First-principles data

elpasolite Cs2AgBiBr6 by r2SCAN+rVV10 => energy separation ΔE to the next valence band 0.60 eV
TiP2S6 (R3) by r2SCAN+rVV10 => energy separation ΔE to the next valence band 0.36 eV
Ba2NbO3N (Cmcm) by DFT (r2SCAN) => energy separation ΔE to the next valence band 0.76 eV
BiScF6 (R-3) by DFT (r2SCAN) => energy separation ΔE to the next valence band 1.61 eV
SmZrF7 (P21) by DFT (r2SCAN) => energy separation ΔE to the next valence band 0.00 eV
C12H8Br2GeN2 (C2/c) by r2SCAN+rVV10 => energy separation ΔE to the next valence band 0.05 eV
Nb2Pd3S8 (Pbam) by DFT (r2SCAN) => energy separation ΔE to the next valence band 0.00 eV
SrZnSnF6 (P312) by DFT (r2SCAN) => energy separation ΔE to the next valence band 2.18 eV
C6H8N4O4 (Cc) by r2SCAN+rVV10 => energy separation ΔE to the next valence band 0.00 eV
LuBiSe3 (R3m) by r2SCAN+rVV10 => energy separation ΔE to the next valence band 0.43 eV
InSb3F18 (P-3c1) by r2SCAN+rVV10 => energy separation ΔE to the next valence band 0.00 eV
BaCaGeO4 (P21/m) by DFT (r2SCAN) => energy separation ΔE to the next valence band 0.23 eV
BaP4Te2 (Pnma) by r2SCAN+rVV10 => energy separation ΔE to the next valence band 0.03 eV
AuSbSe (C2/c) by r2SCAN+rVV10 => energy separation ΔE to the next valence band 0.51 eV
Ba5Re3O15Cl (P63cm) by DFT (r2SCAN) => energy separation ΔE to the next valence band 0.00 eV
langbeinite-type Rb2Cd2Be3F12 by DFT (r2SCAN) => energy separation ΔE to the next valence band 0.00 eV